DFT results

Q: What does DFT-r2SCAN give for Zr6FeZn2 (P-62m)?
A: The electrons per atom (filled shells, Zr 4d) is 3.2, the band centre from the Fermi level (filled shells, Zr 4d) is -1.46 eV, the electrons per atom (filled shells, Fe 3d) is 6.9, the band centre from the Fermi level (filled shells, Fe 3d) is -1.98 eV, the electrons per atom (filled shells, Zn 3d) is 9.9 and the band centre from the Fermi level (filled shells, Zn 3d) is -6.98 eV.

Task: estimate the DFT-r2SCAN result for SrMg₅Zn₃ (Cmcm).
Answer: electrons per atom (filled shells, Zn 3d) 10 and band centre from the Fermi level (filled shells, Zn 3d) -7.42 eV